HSE06 predicts that CaCo6As4 (P-6m2) has a near-Fermi-level density of states (DOS, window half-width ≈ 0.4 eV) of 0.458 states/eV per atom.
rVV10 predicts that a two-dimensional structure of BiIn$_{2}$Sb$_{3}$Te$_{9}$ (Cm) (number of layers: 1) has a formation energy of -0.08 eV/atom.
r²SCAN gives MgCdZn$_{2}$S$_{4}$ (I-42m) a theoretical largest gap near E$_{F}$ of 2.616 eV and a theoretical occupied-unoccupied gap of 2.616 eV.
PET-MAD-S 1.6 (machine-learned potential) gives ScIn3Cr2O12 (Amm2) a volume per atom of 12.1 A^3/atom.
MACE-MPA-0 (machine-learned potential) gives Mg$_{2}$CdZnO$_{4}$ (Cmmm) a VRH shear modulus G of 67.97 GPa, a Hill-averaged Young's modulus of 176.7 GPa, a highest zone-center phonon frequency of the computed cell of 542.7 1/cm, an energy of mixing ΔE$_{mix}$ (reference states: Cd$_{3}$ZnO$_{4}$ and Mg$_{3}$ZnO$_{4}$, both in space group Cmmm) of 57.56 meV atom⁻¹, a Poisson's ratio ν$_{H}$ in the Hill approximation of 0.300 and a longitudinal acoustic velocity (polycrystalline average) of 6.554 km/s.
GGA-PBEsol predicts that a $\mathrm{P_{O}}$ center (next to 1 Ge) in Bi$_{2}$Ge$_{3}$O$_{9}$ (P6$_{3}$/m) (1/18 substitution) has a total spin magnetic moment of the cell of 1 Bohr magnetons and a maximum local spin moment of 0.372 Bohr magnetons.
vdW-DF predicts that a $\mathrm{La_{Ba}}$ center (next to 3 Ba, 12 Mg and 1 Sr) in Ba$_{3}$SrMg$_{8}$ (P3m1) (1/9 substitution) has a near-Fermi-level density of states (DOS, window half-width ≈ 0.4 eV) of 0.833 states/eV per atom.
optB88-vdW predicts that a (10-10)-oriented slab of MgIr$_{2}$Sn$_{2}$ (thickness t ≈ 12 Å (ordered-cell indices)) has a near-Fermi-level density of states (DOS, window half-width ≈ 0.2 eV) of 0.474 states/eV per atom.
r²SCAN gives a neutral $\mathrm{Vac_{Ba}}$ center in Ba$_{2}$La$_{2}$NiTe$_{2}$O$_{12}$ (R-3) (38-site supercell) an average outward relaxation of the first-neighbor shell around the defect of 0.082 angstrom and a largest displacement magnitude among host-lattice atoms of 0.304 angstrom.
PET-OMat-S (machine-learned potential) gives NbAuIn (P6$_{3}$/mmc) a volume per atom of 19.2 A^3/atom.
r²SCAN gives a neutral $\mathrm{Vac_{Ni}}$ center in La$_{2}$NiN$_{2}$ (I4/mmm) (vs. pure elements, 25 atoms/cell) an energy of formation of 1.32 eV.
HSE06 predicts that Ge substituting for Si in Sc3MnAl3Si2 (P31m) (1 in 6) (remark: not the ground state) has a near-Fermi-level density of states (DOS, window half-width ≈ 0.4 eV) of 0.410 states/eV per atom, an electron spin polarization in an energy window around E$_{F}$ of -16.20 %, a total spin magnetic moment of the cell of 8.971 Bohr magnetons and a maximum local spin moment of 3.550 Bohr magnetons.